According to transition-state theory on r2SCAN+rVV10, the reaction Sn-O + CH3OH → Sn-OCH3 + H-O of one molecule with one Sn-O bond in SnO2 glass (local geometry of one site picked for a low-energy final state: 2.09 Å bond from the attacked Sn (6 O ligands) to the leaving O (bound to 3 Sn, angles to the bond 106° and 124°)) (remark: not checked against measurements; a learned potential made the glass; other bonds change too; includes the molecule's move from another atom, where it may react more easily; a higher saddle may lie on the way; no tunnelling or back reaction) has a log10(A/s⁻¹) at 25 °C (ZPE term included in A) of 12.7, a log10(A/s⁻¹) at 400 °C (ZPE term included in A) of 13.3 and a log10(A/s⁻¹) at 900 °C (ZPE term included in A) of 13.5.
According to transition-state theory on r2SCAN+rVV10, the reaction Si-CH3 + HBr → Si-Br + CH4 of one molecule with one Si-CH3 bond in low-k organosilicate glass (SiCOH) with a 1:1 CH3:Si ratio (Si22C22O33H66 supercell) (scission of one 1.85 Å bond chosen for its low-energy product, with 2 O and 2 C around the attacked silicon and 3 H and 1 Si around the leaving carbon, whose other bonds lie 111°, 111° and 112° from it) (remark: not checked against measurements; the glass is a bond-switching model; no tunnelling or back reaction) has a log10(A/s⁻¹) at 900 °C (ZPE term included in A) of 11.5.
According to transition-state theory on r2SCAN+rVV10, the reaction Si-H + NH3 → Si-NH2 + H2 of one molecule with one Si-H bond in Si52N56H16 supercell representing Si-rich amorphous SiN:H with 13 at% H (attack at Si bearing 2 H and 2 N, leaving H attached to 1 Si, at one 1.49 Å bond selected for a low-energy TS) (remark: not checked against measurements; the glass is a bond-switching model; other bonds change too; no tunnelling or back reaction) has a log10(A/s⁻¹) at 900 °C (ZPE term included in A) of 12.2.
At the transition-state theory on r2SCAN+rVV10 level, the reaction Si-N + CH3OH → Si-OCH3 + H-N of one molecule with one Si-N bond in amorphous SiOCN with 11% H (modelled as Si40O40N18C10H14) (at one 1.75 Å bond picked for a low product, with the attacked Si bonded to 2 O and 2 N, and the leaving N to 3 Si at angles of 125° and 126° to the bond) (remark: not checked against measurements; the glass is a bond-switching model; no tunnelling or back reaction) shows a log10(A/s⁻¹) at 900 °C (ZPE term included in A) of 12.0.
At the transition-state theory on r2SCAN+rVV10 level, the reaction Si-C + CH3OH → Si-OCH3 + H-C of one molecule with one Si-C bond in amorphous silicon oxycarbide with 9% C and no H (modelled as Si42C10O64) (at one 1.92 Å bond picked as typical, with the attacked Si bonded to 2 O and 2 C, and the leaving C to 4 Si at angles of 100°, 110° and 113° to the bond) (remark: not checked against measurements; the glass is a bond-switching model; no tunnelling or back reaction) shows a log10(A/s⁻¹) at 25 °C (ZPE term included in A) of 13.0, a log10 of the first-order rate constant in s⁻¹ at 400 °C for a molecule adjacent to the bond of -16.5, a log10(r/s⁻¹) for the per-bond rate r at 400 °C and an equilibrium gas pressure of 1 bar of -19.7, a log10(A/s⁻¹) at 400 °C (ZPE term included in A) of 11.9, a log10 of the first-order rate constant in s⁻¹ at 900 °C for a molecule adjacent to the bond of -4.8 and a log10(r/s⁻¹) for the per-bond rate r at 900 °C and an equilibrium gas pressure of 1 bar of -9.5.
At the transition-state theory on r2SCAN+rVV10 level, the reaction Si-CH3 + H2S → Si-SH + CH4 of one molecule with one Si-CH3 bond in hydrogenated amorphous silicon carbide (SiC:H) with 42% H (modelled as Si40C44H60) (at one 1.87 Å bond picked for a low transition state, with the attacked Si bonded to 1 H and 3 C, and the leaving C to 3 H and 1 Si at angles of 107°, 112° and 114° to the bond) (remark: not checked against measurements; the glass is a bond-switching model; no tunnelling or back reaction) shows a log10(A/s⁻¹) at 25 °C (ZPE term included in A) of 13.8, a log10 of the first-order rate constant in s⁻¹ at 400 °C for a molecule adjacent to the bond of -0.6, a log10(r/s⁻¹) for the per-bond rate r at 400 °C and an equilibrium gas pressure of 1 bar of -8.5, a log10(A/s⁻¹) at 400 °C (ZPE term included in A) of 13.8, a log10 of the first-order rate constant in s⁻¹ at 900 °C for a molecule adjacent to the bond of 5.6 and a log10(r/s⁻¹) for the per-bond rate r at 900 °C and an equilibrium gas pressure of 1 bar of -2.1.
At the transition-state theory on r2SCAN+rVV10 level, the reaction Zn-O + H2 → Zn-H + H-O of one molecule with one Zn-O bond in InGaZnO4 glass (at a representative 1.99 Å Zn–O bond, attacked Zn coordinated by 4 O, leaving O by 3 Zn and 1 In at 107°, 108° and 126° to the bond) (remark: not checked against measurements; a learned potential made the glass; other bonds change too; reducing the cations instead may be far more favourable; no tunnelling or back reaction) shows a log10(A/s⁻¹) at 25 °C (ZPE term included in A) of 14.0, a log10(A/s⁻¹) at 400 °C (ZPE term included in A) of 13.4 and a log10(A/s⁻¹) at 900 °C (ZPE term included in A) of 13.2.
According to transition-state theory on r2SCAN+rVV10, the reaction Si-O + H2 → Si-H + H-O of one molecule with one Si-O bond in MgSiO3 glass (for cleavage of one 1.62 Å bond chosen for its low final-state energy, with attack on Si bound to 4 O and the leaving O bridging 1 Si and 2 Mg at 91° and 170° to the cleaved bond) (remark: not checked against measurements; a learned potential made the glass; other bonds change too; includes the molecule's move from another atom, where it may react more easily; no tunnelling or back reaction) has a log10(A/s⁻¹) at 25 °C (ZPE term included in A) of 14.0, a log10(A/s⁻¹) at 400 °C (ZPE term included in A) of 13.3 and a log10(A/s⁻¹) at 900 °C (ZPE term included in A) of 13.1.
According to transition-state theory on r2SCAN+rVV10, the reaction P=O + H2 → P(H)-OH of one molecule with one P=O bond in P-doped silica glass (PSG, atomic P/Si = 1/8, Si32P4O74 supercell) (for a typical P=O bond of 1.45 Å, d(P–O) = 1.45, 1.55, 1.58, 1.58 Å at the attacked P, doubly bonded O coordinated to 1 P) (remark: not checked against measurements; the glass is a bond-switching model; no tunnelling or back reaction) has a log10(A/s⁻¹) at 900 °C (ZPE term included in A) of 10.5.
At the transition-state theory on r2SCAN+rVV10 level, the reaction Se-Se + H2 → Se-H + H-Se of one molecule with one Se-Se bond in As2Se3 glass (single bond picked as typical, 2.36 Å, attacked Se with Se/As neighbour counts 1/1, leaving Se with Se/As counts 1/1, angle 97° to the bond) (remark: not checked against measurements; a learned potential made the glass; other bonds change too; no tunnelling or back reaction) shows a log10(A/s⁻¹) at 25 °C (ZPE term included in A) of 12.5, a log10 of the first-order rate constant in s⁻¹ at 400 °C for a molecule adjacent to the bond of 5.0, a log10(r/s⁻¹) for the per-bond rate r at 400 °C and an equilibrium gas pressure of 1 bar of -5.0, a log10(A/s⁻¹) at 400 °C (ZPE term included in A) of 12.1, a log10 of the first-order rate constant in s⁻¹ at 900 °C for a molecule adjacent to the bond of 7.9 and a log10(r/s⁻¹) for the per-bond rate r at 900 °C and an equilibrium gas pressure of 1 bar of 0.0.